Computed values

We ran PBEsol on interstitial Li diffusion in periclase (magnesium oxide) (path: the lowest for long-range travel, charge +1) (remark: not checked against measurements) and found that its Em is 1.36 eV, its pressure derivative of the migration barrier, dE_m/dP is 3.8 Å³, its strain derivative of the migration barrier for biaxial strain in the (001) plane (tensile positive), minimum over orientations is -222 meV/%, its rate of change of the diffusion barrier with equibiaxial tensile strain in the (001) plane, highest value over orientations is 34 meV/%, its min. dE_m/dε over orientations (uniaxial stress ∥ [110], tensile ε > 0) is -131 meV/% and its maximum strain derivative of the migration barrier over orientations, uniaxial stress along [110] (tensile strain positive) is 16 meV/%. We ran r2SCAN with semicore states on a Zn atom (bonded to 4 O at 1.91 to 2.05 Å) in amorphous InGaZnO4 with a low mass density of 4.75 g cm⁻³ (defect-free, melt-quenched sample 2) (remark: such values missed their lab check; a learned potential made the glass) and found that its ⁶⁷Zn NMR quadrupolar coupling parameter C_Q is -19.0 MHz. When (dimethylamino)trimethylsilane adsorbed on amorphous SiO2 with 4.1 OH per nm² (1.45 nm² cell, gas at 10 Pa) is calculated with transition-state theory on rev-vdW-DF2//r2SCAN+rVV10 (remark: not checked against measurements; one patch of a glass that a learned potential made; the slab has a lower form), the log10 of the equilibrium fractional coverage by the intact molecule at 250 °C, ignoring reactions is -4.7. We ran HSE06 on r2SCAN geometries on substitutional Ti on the In site at the (10-10) IDB* in indium nitride (P63mc) (charge state +1) (remark: not checked against measurements) and found that its E_seg at the site nearest the fault plane, negative for binding is -0.061 eV and its segregation energy at the lowest-energy site near the fault (negative = bound) is -0.173 eV. When Li2Tl (Cmcm) (r2SCAN structure, axes a < c < b) is calculated with HSE06 + Boltzmann transport with a constant mean free path (remark: the same calculation in r2SCAN missed its lab check), the apparent charge-carrier density from the modulus of the mean Hall constant at 295 K is 3.42 ×10²² cm⁻³ and the μH(295 K) per nm of mean free path is 1.24 cm²/Vs. When substitutional C on the Y site (CY) in yttrium aluminum garnet (YAG) is calculated with HSE06, the C–O nearest-neighbour bond length for charge -2 is 1.29 Å, the carbon displacement from the lattice site in the -2 charge state is 1.21 Å, the C–O nearest-neighbour bond length for charge -3 is 1.41 Å and the carbon displacement from the lattice site in the -3 charge state is 1.23 Å. When the reaction CHF2O(g) + e⁻ → COF2⁺(g) + H(g) + 2e⁻ (parent molecule: difluoromethoxy radical) is calculated with ωB97M-V//ωB97X-D3(BJ) (remark: not checked against measurements), the Eth (thermochemical, 0 K) is 13.02 eV. When a Ga atom (bonded to 4 O; 3.18 Å from the defect) at an O vacancy holding one H (charge +1; as H on metal; the missing O was bonded to 2 In and 1 Ga; nearest metals Ga at 1.6 Å, In at 2.1 Å, In at 2.9 Å, In at 3.1 Å and Ga at 3.2 Å) in In-Ga-Zn oxide (amorphous, 4:2:3 metal atomic ratio) is calculated with r2SCAN (remark: such values missed their lab check; a learned potential made the glass), the ⁷¹Ga quadrupole coupling constant (C_Q) is 14.9 MHz and the asymmetry parameter of the nuclear quadrupole interaction is 0.70. We ran RPBE on an isolated Ir adatom at an Ru-alloyed B-type step edge on Ir(111) (Ru in alternate edge sites) (remark: the same calculation in r2SCAN+rVV10 missed its lab check on barriers; the added element's arrangement is assumed) and found that its hopping activation energy on the upper side of the step, on the terrace is 0.408 eV, its step-edge diffusion barrier (hopping along the step's foot) is 0.827 eV, its energy barrier for an adatom at the upper step edge to hop down to the lower terrace is 0.350 eV, its EES (hopping), descent saddle relative to terrace saddle is -0.339 eV, its step-edge exchange barrier for downward transport, referenced to the adatom at the upper edge is 0.595 eV and its excess energy of the exchange-descent transition state over the terrace-diffusion transition state is -0.094 eV. When one Al atom on free-standing pristine monolayer h-BN, at 2% biaxial tension is calculated with rev-vdW-DF2 on r2SCAN+rVV10 geometries (remark: the same calculation in r2SCAN+rVV10 missed its lab check), the adsorption energy at the most stable site, relative to the isolated atom (positive = bound) is 0.35 eV and the ΔETS for atom permeation, referenced to the gas-phase atom is 5.39 eV. When pseudomorphic V/fcc-Co(100) is calculated with rev-vdW-DF2 (remark: the same calculation in r2SCAN+rVV10 missed its lab check on wetting), the energy per atom to add ML 1, referenced to strain-free bulk metal (negative if wetting) is 0.09 eV, the energy change per atom on transferring metal from its unstrained bulk to monolayer 2 is -0.15 eV, the energy change per atom on transferring metal from its unstrained bulk to monolayer 3 is 0.14 eV, the surface energy change Δγ at 1 ML, with the film metal referenced to its bulk is 0.24 J/m² and the energy per atom for the first ML to go subsurface, under the outermost substrate layer is -0.27 eV. We ran PBEsol on polar orthorhombic Hf0.5Zr0.5O2 (space group 29) with cation-site Ba at 3.12% and compensating O vacancies on 1.56% of the O sublattice ((001) film, -1% biaxial strain, one Zr16Hf15BaO63 SQS) (remark: not checked against measurements) and found that its mean strain-clamped static permittivity, electronic plus ionic is 23.7, its static dielectric constant perpendicular to the film plane at constant strain is 25.3, its orientationally averaged ε∞ is 5.31, its ε11^S (static, a = long axis) is 21.0, its clamped static relative permittivity along b is 24.8 and its polar-axis (c) static dielectric constant, strain-clamped is 25.3. We ran r2SCAN on r2SCAN+rVV10 geometries on reacted InMe3 (split into C2H6In (on O) and CH3 (on Al)) on amorphous Al2O3 with a surface OH density of 7.2 nm⁻² (adsorption density 0.90 nm⁻²) (remark: one small patch, and a learned potential made the glass; the surface is metastable, as it has a lower form; other products may be lower) and found that its vacuum-level shift upon adsorption (vs. the adsorbate-free surface) is -0.06 eV. We ran r2SCAN+rVV10 on the band of the wag of BH2 bonded to two Ge (one mode per cell) at the reacting site after the step BH3(g) + H* → BH2* + H2(g) (at a surface Ge atom next to Ge) on H/Si(001)-(2×1) (2.4 nm² per periodic cell) (remark: not checked against measurements; this method's intensities are noisy on Si and Ge, and weak ones by twofold or more; the product may have lower forms) and found that its IR band intensity per simulation cell (electric field along the surface normal) is 3.6 km/mol. We ran r2SCAN-D4/SMD//B3LYP-D4 on the aqueous oxidation of the Ge-Si bond of Ge(SiH3)(OH)2-SiH3 (a cluster model of SiGe) by peracetic acid with HF (3 further explicit waters, etchant at 1 mol/L, its parts already together, an alternative to the lowest path found, multistep oxidation) (remark: this method missed its lab check; ωB97M-V's barriers for Ge and SiGe are far above those from measured etch rates) and found that its effective activation Gibbs energy at 25 °C (maximum rise above the lowest preceding minimum, reactants included) is 64.1 kJ/mol. We ran RPBE//rev-vdW-DF2 on the reaction Co(EtCp)2* + H* → Co(EtCp)* + EtCpH* on Si-terminated CoSi2(111) (EtCpH: 1-ethylcyclopentadiene) (remark: the path may rise further; only an estimate, as no saddle converged) and found that its activation energy Ea (reference: reactants adsorbed separately) is 2.42 eV. When the gas-phase reaction SiMe3(OH) → SiMe2(OH) + Me is calculated with a collision-limit estimate on r2SCAN-D4//PBE0-D3(BJ) (remark: not checked against measurements), the log10 of the upper limit to the high-pressure-limit rate constant (s⁻¹) at 200 °C is -20.9, the log10 of the upper limit to the high-pressure-limit rate constant (s⁻¹) at 300 °C is -14.0 and the log10 of the upper limit to the high-pressure-limit rate constant (s⁻¹) at 400 °C is -9.2. We ran rev-vdW-DF2 on conversion of the ring substituent C(C)(CH3) to C(C)(CH2) in adsorbed cyclo[C(C(C)(CH3))CCHC(CH3)(O)CHCH], with release of H* onto Ru(10-11) and found that its carbon-hydrogen distance in the activated complex (bond being broken) is 1.51 Å, its imaginary frequency of the transition state (magnitude, rigid slab) is 980 cm⁻¹, its total net Bader charge of the adsorbed species in the TS geometry is -1.83 e and its zero-point energy contribution to the forward activation barrier is -0.20 eV. When the aqueous cleavage of the Si-Si bond of Si(NH2)3-SiH3 (a cluster model of silicon-rich nitride) by HF (3 further explicit waters, etchant at 1 mol/L, an alternative to the lowest path found, associative path) is calculated with r2SCAN-D4/SMD//B3LYP-D4 (remark: this method missed its lab check), the effective activation Gibbs energy at 25 °C (maximum rise above the lowest preceding minimum, reactants included) is 79.6 kJ/mol. When the gas-phase proton-transfer reaction SnCl2 + N2H4 → Sn(NH2NH)Cl + HCl is calculated with collision-limit rate theory on ωB97M-V//ωB97X-D3(BJ) (remark: this method missed its lab check on rates; no saddle was found, and the real rate may be far lower), the base-10 logarithm of an upper bound on the probability of reaction per collision (100 °C, high-pressure limit) is -11.0, the base-10 logarithm of an upper bound on the probability of reaction per collision (200 °C, high-pressure limit) is -8.8, the base-10 logarithm of an upper bound on the probability of reaction per collision (300 °C, high-pressure limit) is -7.4 and the base-10 logarithm of an upper bound on the probability of reaction per collision (400 °C, high-pressure limit) is -6.4. We ran RPBE on rescaled r2SCAN geometries on oxygen trapped by the aluminum vacancy in AlCTi2 (P63/mmc) (O adjacent to 3 Ti, relative to the defect-free crystal and gas-phase O2, pure Al as reservoir for the removed Al) (remark: not checked against measurements) and found that its solution energy without ZPE correction is -1.11 eV and its impurity solution energy after r2SCAN zero-point correction is -1.08 eV. We ran HSE06 on substitutional La on the Zr site (LaZr) in m-zirconia (charge +2, spin 3/2, about C1 symmetry, nucleus: Zr with 7 O at 2.03 to 2.33 Å, 5.72 Å from the atom with the most spin) (remark: a lower, rearranged state exists) and found that its ⁹¹Zr nuclear quadrupole coupling constant (NQCC) is 25.8 MHz, its nuclear quadrupole coupling asymmetry η is 0.85, its spin density integrated over the atom's Voronoi cell is 0.005 electrons, its s-projected spin magnetization within the atom's PAW sphere is 0.001 electrons, its net p-electron spin within the atom's projector augmented-wave sphere is 0.002 electrons and its Nd↑ − Nd↓ in the atom's PAW sphere is 0.001 electrons. We ran harmonic transition-state theory on r2SCAN+rVV10//rev-vdW-DF2 on SiBr2Cl2(a) → SiBrCl2(a) + Br(a) on the Si-terminated (112) face of the tetragonal polymorph of MoSi2 (remark: the same calculation in rev-vdW-DF2 missed its lab check on barriers) and found that its log10 kf(200 °C) in s⁻¹ is 6.8, its log10 kf(300 °C) in s⁻¹ is 7.8, its log10 kf(400 °C) in s⁻¹ is 8.5, its log10 kb (s⁻¹ per site, unit coverages) at 300 °C is -6.9 and its log10 of the fraction of gas-phase collisions with the surface that lead to reaction at 300 °C is -5.1. We ran r2SCAN on B substituting for Si at the coincidence interface of Si-terminated NiSi2(111) with Ti-terminated TiN(111) (areal solute density 1/0.88 nm⁻², commensurate 7:12 surface cells, θ = 10.9°, ε(TiN) = -2.8%, -2.8%) (remark: this method missed its lab check; an idealized interface, with no sites tried inside the TiN; the conductor would break within itself first) and found that its effect of solute on work of separation, per solute atom, Rice-Wang (positive = cohesion-enhancing, negative = embrittling), NiSi2-side fracture surface carrying the solute is 0.61 eV and its solute-induced change in the work of separation per unit area, with the solute left on the NiSi2 fracture surface is 0.11 J/m².